Compound, Space group, Theory, 44 component of the elastic stiffness tensor in Voigt notation [GPa], 55 component of the elastic stiffness tensor in Voigt notation [GPa], 66 component of the elastic stiffness tensor in Voigt notation [GPa]
Ti₂NiO₅, Cmcm, r2SCAN+U, 69.7, 77.1, 56.2